Within r2SCAN, B₂AsP (space group P-4m2) is found to have a mean Bader charge (B) of 0.40 e, a mean Bader charge (As) of -0.23 e and a mean Bader charge (P) of -0.56 e.

Bi-II was studied in r2SCAN+rVV10, where its mean Bader charge (Bi) equals 0.00 e.

Y3ScIn (space group Cmcm) was studied in r2SCAN, where its mean Bader charge (Y) equals 0.77 e, its mean Bader charge (Sc) equals 0.13 e and its mean Bader charge (In) equals -2.23 e.

Within r2SCAN+U, Pu₂Ba₃NaO₉ (space group P1) is found to have a mean Bader charge (Na) of 0.87 e, a mean Bader charge (Ba) of 1.60 e, a mean Bader charge (Pu) of 2.56 e and a mean Bader charge (O) of -1.20 e.

Within r2SCAN, Al₁₂Ti₁₇ (space group I-43m) is found to have a mean Bader charge (Ti) of 0.70 e and a mean Bader charge (Al) of -0.99 e.

CsC₁₀ (space group Im-3) was studied in r2SCAN, where its mean Bader charge (Cs) equals 0.81 e and its mean Bader charge (C) equals -0.08 e.

Within r2SCAN, Nb₂Te₄O₁₃ (space group P-1) is found to have a mean Bader charge (Nb) of 2.92 e, a mean Bader charge (Te) of 2.46 e and a mean Bader charge (O) of -1.21 e.

Zn₂AgY₅ (space group I4/mcm) was studied in r2SCAN, where its mean Bader charge (Y) equals 1.27 e, its mean Bader charge (Ag) equals -2.59 e and its mean Bader charge (Zn) equals -1.88 e.